Calculated properties

Q: What does BLYP+D3 give for triclinic C28H24N2O4S4 (P-1)?
A: The m_e* is 2.54 mₑ.

Q: What does r2SCAN+D3(BJ) give for C10H22 (P-1) (at 1.5 GPa)?
A: The m_e* is 0.77 mₑ.

Q: What does EV93 give for LiLuNiGe (F-43m)?
A: The m_e* is 0.54 mₑ.

Task: estimate the r2SCAN+D3(BJ) result for triclinic C6H12Se2 (P-1).
Answer: m_e* 2.60 mₑ

Q: What does DFT-r2SCAN give for Pb3Cd2S5 (I4/mmm) (+0.75% biaxial strain in the (100) plane)?
A: The m_e* is 0.27 mₑ.

Q: What does DFT-PBEsol give for rhombohedral ScAgSeS (R3m)?
A: The m_e* is 1.33 mₑ.

Q: What does SCAN+rVV10 give for tetragonal Sc2Sr2O5 (P4/mmm) (-1% uniaxial strain along [100])?
A: The m_e* is 0.75 mₑ.

Q: What does DFT-PBEsol give for trigonal SrTa2O6 (strontium metatantalate) (P-31m) (+2.4% biaxial strain in the (10-10) plane, other dimensions held) (remark: doubtful)?
A: The m_e* is 1.50 mₑ.

Task: estimate the optB86b-vdW result for tetragonal TiZrGe2O8 (I-4) (+2.4% biaxial strain in the (001) plane) (remark: doubtful).
Answer: m_e* 7.49 mₑ

Q: What does r2SCAN+D3(BJ) give for triclinic C5H3IN2O2 (P1) (at 4 GPa) (remark: doubtful)?
A: The m_e* is 2.26 mₑ.

Q: What does mBEEF give for triclinic C6H22Br4N2Sn (P-1)?
A: The m_e* is 1.15 mₑ.

Task: estimate the DFT-PBEsol result for monoclinic Fe2P2O7 (iron(II) diphosphate) (C2/m) (-0.5% uniaxial strain along [010]) (remark: doubtful: the gap is so narrow that the bands may be inverted).
Answer: m_e* 8.80 mₑ